Computed values

Within DFT-PBEsol, Mn₆GaSn (P4/mmm) (remark: not the ground state; doubtful: the cells may be in different spin or electronic states, so their differences needn't come from the stated change) is found to have a density of 8.453 g/cm³, a mean distance to the nearest neighbour of 2.553 Å, a lattice constant a of 3.798 Å, a lattice constant c of 7.056 Å and a mean distance from the Sn site to its 8 nearest neighbours of 2.674 Å.